DFT results

Cr2VWO8 [Imm2] by r2SCAN+U -> E_compound − E_competing phases 16 meV per atom
GaPO4 [C2] by DFT-r2SCAN -> E_compound − E_competing phases 29 meV per atom
NiSeS [P2/m] by DFT-r2SCAN -> E_compound − E_competing phases 43 meV per atom
Cr5O9Cl6 [R3] by r2SCAN+rVV10 -> E_compound − E_competing phases 83 meV per atom
NaHgBi [P6_3/mmc] by DFT-r2SCAN -> E_compound − E_competing phases 61 meV per atom
LaBi2O4I [P4/mmm] by DFT-PBE -> E_compound − E_competing phases -60 meV per atom
Pd2PbBi [P-6m2] by DFT-r2SCAN -> E_compound − E_competing phases 2 meV per atom, N(EF) 0.50 per eV per atom
Ni5SnSi4 [Cmc21] by DFT-r2SCAN -> E_compound − E_competing phases 36 meV per atom, N(EF) 0.25 per eV per atom